Within hybrid DFT (HSE06), CaYbCdSb2 in Cmc21 is found to have a calculated electronic band gap of 0.50 eV.